We ran HISS on a defect pair of titanium at the silicon position and carbon at the silicon position in beta-Si3N4 [No. 176] (spin-polarized, total moment 1 μB at charge state +1 and 0 μB at charge state 0, not the lowest-energy structure but a metastable one at charge state 0) (remark: such barriers missed their lab check, and real ones can be far lower) and found that its classical hole-capture energy barrier from the crossing of the configuration-coordinate curves, initial charge 0 is 0.14 eV and its Marcus hole-capture barrier, q = 0 is 0.11 eV.

We ran HSE06 on B on Ga's site next to a vacancy of N in wurtzite GaN [P63mc] (net spin 1 μB at charge +2 and 0 μB at charge +1, in a metastable form at charge +1) (remark: one charge is never the lowest (negative U); such barriers missed their lab check, and real ones can be far lower) and found that its classical thermal barrier for electron capture from the 1D configuration-coordinate model, starting charge state +2 is 0.64 eV, its Marcus barrier for electron capture in charge state +2 is 0.61 eV, its classical hole-capture energy barrier from the crossing of the configuration-coordinate curves, initial charge +1 is 0.02 eV and its Marcus hole-capture barrier, q = +1 is 0.02 eV.